HISS gives a Si dangling bond (backed by three Si) with added S near the interface of SiO2 on Si0.75Ge0.25(001) strained to Si (0.8 Å into the Si0.75Ge0.25 from interface 2) (remark: one site in one model; the site was built around H, so may be tight; a lower structure may be missing; the passivant also bonds to other atoms; its depth differs with its charge; not checked against measurements) a binding energy (positive if bound) relative to a free S atom (charge -1 before and after) of 3.24 eV.